Computed values

At the PBE level, Sc3BSn [Pm-3m] (on the lattice of Sc3BPb) shows a compression modulus of 77 GPa.
At the PBEsol level, Ga₂Li [P6/mmm, hexagonal] shows a compression modulus of 50 GPa.
At the LDA level, sodium bromide [Fm3̄m, cubic] (cell parameters taken from AgBr) shows a compression modulus of 43 GPa. When unstrained NaBr (Fm-3m) is measured, the bulk modulus is 19.9 GPa (298 K).
According to EAM (force field), CoCuNi [I4mm, tetragonal] has a compression modulus of 157 GPa.
According to SevenNet-0+D3(BJ) (machine-learned potential), In2Ga3AlP6 [P3m1] has a compression modulus of 75 GPa.
At the PBEsol level, zinc telluride shows a compression modulus of 50 GPa. In the lab, ZnTe (F-43m) shows a bulk modulus of 51 GPa (cubic ZnS type, mean cation polyhedral modulus, equals crystal's by symmetry).
At the LDA level, GeSi3 [P3m1] shows a compression modulus of 91 GPa.
According to PBEsol, gallium monophosphide has a compression modulus of 85 GPa. In the lab, it shows a bulk modulus of 89.3 GPa.
At the SevenNet-l3i5 (machine-learned potential) level, AlGaS₃ [R3̄, rhombohedral] shows a compression modulus of 90 GPa.
According to rVV10, MnBr2 [C2/m] has a compression modulus of 24 GPa. Experiment gives MnBr2 (P-3m1) a bulk modulus of 18.7 GPa.
At the r²SCAN level, ordered SnSe₀.₅S₁.₅ [R3̄m, rhombohedral] shows a compression modulus of 43 GPa.
At the PBEsol+D3(BJ) level, BeMgSe₂ [P6₃mc, hexagonal] (remark: doubtful) shows a compression modulus of 68 GPa.